DFT results

When the band of the Hf-O stretch of O bonded to Hf and Ti (mixed with the Hf-O stretch of OH bonded to Hf; one mode per cell) at the reacting site after the step Hf-O-H* + Ti(OMe)4 → Hf-O-Ti(OMe)3* + MeOH (earlier: HfCl4 binds at O-H and loses Cl as HCl, then H2O replaces the grafted group's Cl with OH, releasing HCl (three times)) on hydroxylated α-cristobalite SiO₂(101) (single silanols, 4.9 OH/nm²) (1.6 nm² cell) is calculated with rev-vdW-DF2 (remark: not checked against measurements; the product may have lower forms; less sure, as it couples to atoms that were held), the infrared intensity (per cell, field normal to the surface) is 21 km/mol.